Calculated properties

At the r²SCAN level, Ga4PAs3 (Cm) shows an electron effective mass m* of 0.07 m₀. When GaP0.25As0.75 (alloy, F-43m) is measured, the electron mass is 0.15 m_e (5.7e+18 carriers per cm³, 300 K, n-type, reflectivity and Faraday rotation).

At the GGA-PBE level, trigonal lanthanum scandium lutetium oxide (La2ScLuO6) (#156) shows an electron effective mass m* of 1.34 m₀.

At the GGA-PBEsol level, rhombohedral Zr3Ge3N8 (#146) shows an electron effective mass m* of 0.34 m₀.

At the GGA-PBEsol level, TaN (I41md) (+1% biaxial strain in the (001) plane) shows an electron effective mass m* of 0.48 m₀.

According to SCAN, hexagonal Al2NP (#187) has an electron effective mass m* of 0.16 m₀.

At the PBE+D3(BJ) level, orthorhombic tungsten molybdenum sulfide (W3MoS8) (#44) (-2% uniaxial strain along [100]) (remark: doubtful) shows an electron effective mass m* of 0.52 m₀.

At the LDA level, AgAlO2 (R-3m) shows an electron effective mass m* of 0.32 m₀.

At the revPBE+D3(BJ) level, tetragonal zinc tin oxide (ZnSnO2) (#99) (remark: doubtful) shows an electron effective mass m* of 0.33 m₀.

At the GGA-PBEsol level, orthorhombic barium zirconium titanium oxide (Ba2ZrTiO6) (#25) (remark: doubtful) shows an electron effective mass m* of 0.93 m₀.

At the revPBE level, orthorhombic lithium bismuth niobium oxide (Li2BiNbO6) (#38) (remark: doubtful) shows an electron effective mass m* of 0.68 m₀.

At the GLLB-SC level, In3GaSe3S (P3m1) (+1% biaxial strain in the (0001) plane, other dimensions held) shows an electron effective mass m* of 0.12 m₀.

At the GGA-PBEsol level, rhombohedral scandium bismuth iron oxide (ScBi2FeO6) (#146) (+1% biaxial strain in the (0001) plane) (remark: doubtful) shows an electron effective mass m* of 3.66 m₀.

According to GGA-PBEsol, cubic calcium tin oxide has an electron effective mass m* of 0.22 m₀.

At the LDA level, AgH4SbO4 (P2/m) shows an electron effective mass m* of 0.51 m₀.

At the r²SCAN level, Sc2In2Al3N7 (R3m) (-2% biaxial strain in the (0001) plane) shows an electron effective mass m* of 0.56 m₀.

At the PW91 level, Hf2ZrTiO8 (Cmm2) (-3% uniaxial strain along [100]) (remark: doubtful) shows an electron effective mass m* of 1.63 m₀.

According to r²SCAN, tetragonal TiSi3O8 (#115) (remark: doubtful) has an electron effective mass m* of 3.68 m₀.

According to r2SCAN+D3(BJ)-ATM, monoclinic MgHfSi2O7 (#5) (+1.2% biaxial strain in the (010) plane) has an electron effective mass m* of 0.66 m₀.

According to GGA-PBEsol, tetragonal calcium titanium tin oxide (Ca2TiSnO6) (#123) (at 12 GPa) (remark: doubtful) has an electron effective mass m* of 0.60 m₀.

According to mBJ, trigonal stannic oxide (#154) has an electron effective mass m* of 0.47 m₀. In experiments on SnO2 (P42/mnm), the electron mass is 0.3 m_e (density-of-states).

According to LDA, monoclinic Zn2SO4 (#13) (+0.75% biaxial strain in the (001) plane) has an electron effective mass m* of 0.39 m₀.

According to non-SCC DFTB (tight binding), hexagonal diamond (carbon) (+1.6% biaxial strain in the (0001) plane, other dimensions held) has an electron effective mass m* of 0.50 m₀. As measured, unstrained C (diamond, Fd-3m) has an electron mass of 0.386 m_e (single crystal, conductivity, time-resolved cyclotron resonance).

According to GGA-PBEsol, trigonal SnSiO4 (#164) has an electron effective mass m* of 0.45 m₀.

At the GGA-PBEsol level, orthorhombic lanthanum scandate shows an electron effective mass m* of 1.23 m₀.